Computed values

formula, functional, remark, reaction energy for dissociation at 0 K [eV]
gas-phase dissociation SH(OiPr)⁺ → S(OiPr) + H⁺, ωB97M-V//ωB97X-D3(BJ), not checked against measurements; the ion is at best metastable, 8.17
gas-phase cleavage of the Ga⁺–O bond in GaO⁺ to give Ga⁺ and O, ωB97M-V//ωB97X-D3(BJ), not checked against measurements, 0.13
breakup of the free negative ion CuClBr⁻ into CuBr⁻ and Cl fragments, ωB97M-V//ωB97X-D3(BJ), not checked against measurements; the double hybrid and the other functionals disagree, 5.41
formation of the F⁺ fragment ion from gaseous SF5⁺ by neutral loss of SF4, ωB97M-V//ωB97X-D3(BJ), not checked against measurements, 9.42